{"formula": "lithium zinc thiophosphate", "sg": "#82", "xc": "HSE", "calculated minimum direct band gap [eV]": 4.09}
{"formula": "BiAlTe", "sg": "#166", "case": "start: r²SCAN", "xc": "G₀W₀@r2SCAN", "minimum direct G0W0 band gap (r2SCAN starting point) [eV]": 0.93, "minimum direct gap minus fundamental gap from G0W0 on top of r2SCAN [eV]": 0.17}
{"formula": "Ca2PBr", "sg": "#166", "xc": "r2SCAN+rVV10", "net magnetization [Bohr magnetons per atom]": 0.00}
{"formula": "SrCaPd4", "sg": "#216", "xc": "r²SCAN", "phonon-limited resistivity at room temperature along the most conductive direction (r2SCAN) [μΩ cm]": 21.85, "resistivity anisotropy ρ_max/ρ_min (r2SCAN)": 1, "r2SCAN electron-phonon resistivity at 77 K in the Ziman approximation [μΩ cm]": 4.36, "phonon-limited temperature coefficient of resistivity α (r2SCAN, 300 K) [% per K]": 0.347, "Drude relaxation time at room temperature (r2SCAN) [fs]": 22.6, "intraband plasma energy at the r2SCAN level [eV]": 3.15}
{"formula": "lanthanum aluminum germanide", "sg": "#109", "xc": "r2SCAN+rVV10", "Vzz(Al) [10²¹ V/m²]": -0.84, "field-gradient asymmetry (Vxx − Vyy)/Vzz at the Al nucleus": 0.39, "²⁷Al NQR frequency (±3/2 ↔ ±5/2) [MHz]": 0.86}
{"formula": "PbCu2Sn3S8", "sg": "#166", "xc": "r²SCAN", "heat of formation [eV per atom]": -0.49}
{"formula": "PbSnS2", "sg": "#26", "expt.": "PbSnS2 (teallite, GeS type, Pnma): density 6.501 g/cm³ (298 K, X-ray diffraction)", "xc": "r2SCAN+rVV10", "density [g/cc]": 6.42, "decomposition energy ΔEd (compound minus competing phases) [meV/atom]": -2, "cohesive energy [eV per atom]": 3.78}
{"formula": "CsGaO2", "sg": "#15", "xc": "r²SCAN", "heat of formation [eV per atom]": -1.89}
{"formula": "BaCu", "sg": "#194", "xc": "GGA-PBEsol", "electrical resistivity of a square nanowire 8 nm wide at room temperature [μΩ cm]": 47.4}
{"formula": "Hg2SnSe4", "sg": "#121", "xc": "r²SCAN", "ion-clamped dielectric constant": 8.54, "wavenumber of the softest optical phonon [cm-1]": 33, "highest Γ-point phonon frequency including LO–TO splitting [cm-1]": 239, "refractive index for light polarised along the slowest principal axis": 2.93, "mean Born effective charge Z* of tin [e]": 3.09}
{"formula": "delafossite LaCuO2", "sg": "R-3m", "xc": "DD-r2SCANH with spin-orbit coupling", "DD-r2SCANH minimum direct gap minus fundamental gap [eV]": 0.03}
{"formula": "GaAl4N5", "sg": "P3m1", "case": "temperature: 300", "xc": "Boltzmann equation in PET-MAD (on a structure that the potential relaxed and DFT didn't)", "mean free path above which phonons carry half of the heat at room temperature (Boltzmann transport, machine-learned potential) [nm]": 154.0}